First-principles data

We ran PBEsol (partly with r2SCAN force constants) + T-matrix and Boltzmann transport on interstitial Ni in 4H-SiC in P63mc (4H polytype, neutral, 1e20 defects/cm³, averaged over directions) (remark: the same calculation in r2SCAN missed its lab check; from a small supercell, whose images affect the defect strongly) and found that its phonon thermal conductivity at 300 K including only the defect's force-constant perturbation and not its mass is 314 W/(m K).